Calculated properties

SrCdGe (Pnma, #62)
functional: HSE06+SOC
undoped conductivity over relaxation time (300 K): 17 ×10¹⁸ per Ω m s
undoped conductivity over relaxation time (600 K): 20 ×10¹⁸ per Ω m s
undoped conductivity over relaxation time (900 K): 26 ×10¹⁸ per Ω m s